Computed values

| Compound | System | Functional | Remark | Zinc-67 quadrupolar coupling C_Q [MHz] |
|---|---|---|---|---|
| non-crystalline In-Zn oxide of metal composition In:Zn = 1:3 | Zn atom (bonded to 4 O at 1.88 to 2.13 Å), defect-free, melt-quenched sample 5 | HSE06 on r2SCAN geometries | such values missed their lab check; a learned potential made the glass | 26.3 |
| non-crystalline Ga-Zn oxide of metal composition Ga:Zn = 1:5 | Zn atom (bonded to 4 O at 1.93 to 2.09 Å), defect-free, melt-quenched sample 7 | HSE06 on r2SCAN geometries | such values missed their lab check; a learned potential made the glass | -18.7 |